formula, space group, theory, remark, calculated band gap [eV]
SbOF, P212121, HSE06, -, 4.83
Au2 Ba1 La2 Sb4 Zn1, I-42d, HSE06, -, 0.19
Ag1 Cl2 Li1, Fd-3m, HSE06, -, 4.12
Be2 S3 Zn1, Fdd2, HSE06, -, 4.08
As2 Ba3 F4 Mg2, I4/mmm, HSE06, -, 2.29
Li1 Mg7 Rb1 Se2 Te6, P3m1, HSEsol, -, 3.26
Mn9 Nd7 O28, Pm, r²SCAN+U, 4f levels left out, 1.13
Hf3 O12 Pb4 Ti1, Pc, DD-r²SCANH with spin-orbit coupling, -, 4.17